With optB88-vdW//rev-vdW-DF2, we obtain for the Langmuir–Hinshelwood step cyclo[C(CHCH)CHCHCHCH](a) + O(a) → cyclo[C(CHC)CHCHCHCH](a) + OH(a) over Rh(111) (remark: not checked against measurements) a ΔEr (each adsorbed species calculated separately) of 0.31 eV.

Calculations on the etch step SF6(g) → 3 F (each on 1 Ti) + SF3 (on 1 Si) (SF6 breaking its S-F bond) on bare C54-TiSi2(001) (1.57 nm² cell) with RPBE//r2SCAN+rVV10 (remark: not checked against measurements; the surface is metastable, as it has a lower form) yield a reaction energy from the separated reactants to the product of -6.13 eV.

With r2SCAN+rVV10//rev-vdW-DF2, we obtain for the surface reaction Al(CH₃)₃(ads) + MoOCl₃(ads) → Al(CH₃)₃Cl(ads) + MoOCl₂(ads) on Mo(110) (remark: this method puts whole depositions too far uphill; a pose with a barely broken bond is lower) a ΔEr (each adsorbed species calculated separately) of 1.07 eV.

With rev-vdW-DF2, we obtain for the bond scission of adsorbed Ni(CH₂CHCH₂)₂ that gives Ni(CH₂CHCH₂)(CH₂CHCH)* and H* on nickel (111) (remark: this method puts whole depositions too far uphill) a ΔEr (each adsorbed species calculated separately) of -0.48 eV.

With r2SCAN+rVV10, we obtain for the reaction Hf(MeCp)2Me(OMe) → Hf(MeCp)2(OMe)* + Me* (Hf(MeCp)2Me(OMe) = methoxo(methyl)bis(methylcyclopentadienyl)hafnium) at a full inhibitor layer of butanal (bound by butanal → C4H7O* + ½ H2; 4.0 per nm²), less one molecule per cell, on bare W(110) (1.48 nm² cell) (remark: not checked against measurements; the inhibitors move aside, over an unknown barrier) an E(adsorbed products) − E(separated reactants) of 1.43 eV.

Calculations on the reaction Al(CH3CH(CH2)CH3)* → Al* + CH3CH(CH2)CH3* on Al-terminated Al3Ta(110) with RPBE//rev-vdW-DF2 (remark: this method puts whole depositions too far uphill) yield a ΔEr (each adsorbed species calculated separately) of -0.05 eV.

With rev-vdW-DF2, we obtain for the step in which adsorbed Ir(CH₂CHCH₂)₃ and adsorbed O react to give adsorbed Ir(CH₂CHCH₂)₂(CH₂CCH₂) and adsorbed OH on Ir(111) (remark: this method puts whole depositions too far uphill) a ΔEr (each adsorbed species calculated separately) of -2.67 eV.

With optB88-vdW//r2SCAN+rVV10, we obtain for the reaction [C3H8N]* + HfCp(NMe2)3 → NMe2* + [C3H8N]Hf(C5H5)(NMe2)2* (HfCp(NMe2)3 = (cyclopentadienyl)tris(dimethylamido)hafnium) at a full inhibitor layer of trimethylamine (bound by NMe3 → C3H8N* + ½ H2; 3.2 per nm²), less one molecule per cell, on clean (0001) facet of Ru (1.57 nm² of surface per supercell) (remark: not checked against measurements; a product has no bond to the surface, and might desorb) an E(adsorbed products) − E(separated reactants) of -0.31 eV.